Hf₆C₂O (space group P3̄1m) by WC -> electronic DOS in a window of about ±0.4 eV centered on the Fermi energy 0.728 states/eV per atom
MnCoNiTl (space group F-43m), on the lattice of MnCoNiSn by PBEsol -> net magnetization 1.24 μB per atom
CuAgAl₂C₂O₂Cl₈ (space group P1) by optB88-vdW -> calculated band gap 3.57 eV
Cs₄AuCuAs₂ (space group C2/m), -0.75% uniaxial strain along [100] by PET-MAD-S 1.6 (machine-learned potential) -> cell volume per atom 35.9 Å³/atom
hexagonal molybdenum phosphide, +1.5% biaxial strain in the (11-20) plane by r²SCAN -> electronic DOS in a window of about ±0.2 eV centered on the Fermi energy 0.379 states/eV per atom, mean Fermi velocity ⟨v_F⟩ 6.313 10⁵ m/s, strain energy per atom 9.540 meV/atom, mean in-plane stress (negative in compression) 7.003 GPa
LiZrNO (space group Pmmn) by sX-LDA -> calculated band gap 2.61 eV
ordered Hf₀.₇₅Ti₀.₂₅N (space group P4/mmm) by WC -> electronic DOS in a window of about ±0.2 eV centered on the Fermi energy 0.360 states/eV per atom
alpha-tin(II) sulfide (space group Pnma), -0.75% uniaxial strain along [010] by r²SCAN (remark: without LO-TO splitting) -> highest optical phonon frequency at Γ 295 1/cm
Ti₂NbAl₅ (space group Pmmm) by MACE-MPA-0 (machine-learned potential) -> formation energy from the elements -0.39 eV/atom
CSi₉ (space group I4̄) by PBEsol (remark: without LO-TO splitting) -> highest optical phonon frequency at Γ 695 1/cm
Cu2ZnSnSe3Te (space group Cm), -1.2% biaxial strain in the (001) plane by r²SCAN -> cell volume per atom 24.2 Å³/atom
CaLaAsTe (space group R3m), on the lattice of CaLaAsSe by r²SCAN -> lowest Γ-point phonon frequency excluding acoustic modes (imaginary reported as negative) 109.4 1/cm, average ε_∞ 9.301, directionally averaged long-wavelength refractive index 3.050
CaAuGaAl2 (space group I4mm) by HSE06 (remark: without LO-TO splitting) -> highest optical phonon frequency at Γ 278 1/cm
W₃Mn (space group Cmmm) by r²SCAN -> lowest Γ-point phonon frequency excluding acoustic modes (imaginary reported as negative) 86.31 1/cm
As2Se3 (space group C2/m) by r2SCAN+rVV10 -> calculated direct band gap 0.792 eV; vs measured: As2Se3 (phase not stated): smallest direct gap = 2.0 eV (single crystal, 300 K, optical absorption)
Be₃Cd₂Zn₂S₇ (space group R3m) by PBEsol -> directionally averaged long-wavelength refractive index 2.435
L12 Pt3Pb (space group Pm-3m) by HSE06 -> calculated band gap 0.00 eV
KRbLaYTe₄ (space group P2/m), -1.6% biaxial strain in the (001) plane by PET-OMat-S (machine-learned potential) -> cell volume per atom 38.4 Å³/atom
MgYAu2Cd2 (space group P-3m1), +1.5% biaxial strain in the (0001) plane by r²SCAN -> electronic DOS in a window of about ±0.2 eV centered on the Fermi energy 0.455 states/eV per atom, strain energy per atom 5.691 meV/atom, mean in-plane stress (negative in compression) 2.823 GPa
SrCuGa (space group P6₃/mmc) by r²SCAN -> electron-phonon resistivity at 300 K 22.4 uOhm cm
BaInP (space group P3m1) by PET-OMat-S (machine-learned potential) -> formation energy from the elements -0.67 eV/atom
ScPt₂Sn (space group I4/mmm) by AM05 -> electronic DOS in a window of about ±0.2 eV centered on the Fermi energy 0.502 states/eV per atom, mean Fermi velocity ⟨v_F⟩ 6.076 10⁵ m/s
Ni3Sn-type Ni₃In, -2.4% uniaxial strain along [1-100], other dimensions held by r²SCAN -> net magnetization 0.21 μB per atom
sodium metaborate (space group Cmc2₁) by LDA (remark: doubtful: it relaxed to a cell whose proportions differ from the given one's by over 8%) -> calculated band gap 4.44 eV
ordered Mg₀.₂₅Cd₀.₂₅Hg₀.₅S (space group Pm) by r2SCAN+D3(BJ)-ATM -> cell volume per atom 24.7 Å³/atom
TiW2C2 (space group Immm) by HSE06 -> elastic-constant Debye temperature T_D 522.0 K
1T-silicon ditelluride, -1% uniaxial strain along [11-20] by rVV10 -> cell volume per atom 28.6 Å³/atom
CuIn₃Sb₂S₂ (space group P4̄m2) by PBEsol (remark: without LO-TO splitting) -> highest optical phonon frequency at Γ 263 1/cm
Cs2NaZnF6 (space group Fm-3m) by r²SCAN (remark: without LO-TO splitting) -> highest optical phonon frequency at Γ 408 1/cm
Sc₂HfVO (space group P4/mmm), on the lattice of Sc2HfNbO by r2SCAN+SOC -> net magnetization 0.36 μB per atom
MnTiF6 (space group Fm-3m), -1% uniaxial strain along [111] by r²SCAN -> net magnetization 0.62 μB per atom
NbOCl₂Br (space group C2/m) by r2SCAN+D3(BJ) -> lowest Γ-point phonon frequency excluding acoustic modes (imaginary reported as negative) -131.4 1/cm